First-principles data

Sc<sub>2</sub>RuCo [Fm-3m] by PET-OMAD-S (machine-learned potential) → longitudinal speed of sound in a polycrystal 5.601 km/s, transverse speed of sound in a polycrystal 2.986 km/s, elastic Debye temperature 401.1 K
ClF [P2<sub>1</sub>/c] by HSE06+D3 → lattice constant b 4.000 Å, density 2.108 g/cm³, mean distance to the nearest neighbour 1.624 Å, β of the conventional cell 104.9 °, shortest distance from Cl to its first shell of neighbours 1.624 Å, longest distance from Cl to its first shell of neighbours 1.624 Å
Au<sub>3</sub>ZnGa<sub>2</sub> [P4/mmm] by HSE06 → density of states within about 0.2 eV of the Fermi level 0.244 states/eV per atom
Ta<sub>3</sub>Rh [Fm-3m] by HSE06 → volume 16.6 Å³/atom
In<sub>2</sub>BiSbSe<sub>4</sub> [P2/m], -1.6% (001) biaxial strain by PBEsol → energy relative to the unstrained cell 2.854 meV/atom, mean in-plane stress, positive in tension -1.077 GPa
Al3AsSb2 [I-4m2], -2.4% biaxial strain in the (001) plane by TPSS → energy relative to the unstrained cell 9.254 meV/atom, mean in-plane stress, positive in tension -2.282 GPa
Ni<sub>2</sub>AuPb [P4/mmm] by LDA → density of states within about 0.2 eV of the Fermi level 0.478 states/eV per atom, mean Fermi velocity 4.458 10⁵ m/s
TiNb<sub>2</sub>WN<sub>4</sub> [Pmm2] by PBEsol → volume 10.0 Å³/atom
ordered GaP<sub>0.75</sub>As<sub>0.25</sub> [P3m1], -1% (11-20) biaxial strain by PET-MAD-S 1.6 (machine-learned potential) → energy relative to the unstrained cell 2.147 meV/atom, mean in-plane stress, positive in tension -1.681 GPa
ScZrF6 [Fm-3m] by SevenNet-0 (machine-learned potential) → lowest optical phonon at the zone centre (negative if imaginary) -28.62 cm⁻¹
TiCoGe [P-6m2] by PET-OMat-S (machine-learned potential) → volume 13.7 Å³/atom
Mg<sub>4</sub>Zn<sub>4</sub>S<sub>5</sub>Se<sub>3</sub> [P3m1] by r²SCAN → formation energy -1.23 eV/atom
TaMoN2 [Cmc21] by WC → calculated band gap 0.00 eV
AlBr2 [C2/m] by r²SCAN+D3(BJ) (remark: doubtful: it relaxed to a cell whose proportions differ from the given one's by over 8%; without LO-TO splitting) → highest zone-center phonon 477 cm-1
ZnNi<sub>5</sub>V<sub>4</sub>O<sub>16</sub> [C2/m] by r²SCAN (remark: doubtful) → electron effective mass 3.39 m_e
BaAuInGa<sub>2</sub> [Imm2] by HSE06 → calculated band gap 0.00 eV
MgTa<sub>2</sub>C [R3m] by PBEsol → density of states within about 0.2 eV of the Fermi level 0.394 states/eV per atom, mean Fermi velocity 2.955 10⁵ m/s, shear modulus (Hill average) 85.62 GPa, Young's modulus (Hill average) 215.7 GPa, elastic constant C11 295.0 GPa, elastic constant C12 133.1 GPa
ordered In<sub>0.75</sub>Al<sub>0.25</sub>As [P3m1] by AM05 (remark: without LO-TO splitting) → highest zone-center phonon 350 cm-1
Pb<sub>2</sub>MgSSe<sub>2</sub> [Imm2] by mBEEF → volume 25.6 Å³/atom
Nb<sub>2</sub>W<sub>5</sub> [R-3m], +1% (0001) biaxial strain by HSE06 → calculated band gap 0.00 eV
AgHg<sub>2</sub>AlTe<sub>4</sub> [I-42m], pressurized to 1.5 GPa by HSE06 → lowest optical phonon at the zone centre (negative if imaginary) 24.30 cm⁻¹
AsBaCaIn<sub>2</sub>P [C2/m] by MACE-MPA-0 (machine-learned potential) → lowest optical phonon at the zone centre (negative if imaginary) 40.37 cm⁻¹
wurtzite InP [P63mc], -2.4% biaxial strain in the (11-20) plane by PBEsol (remark: doubtful) → static dielectric constant 13.5 [expt.: unstrained InP (cubic, F-43m): static permittivity = 12.6]
MoCo3 [Pm-3m] by r²SCAN (remark: without LO-TO splitting) → highest zone-center phonon 260 cm-1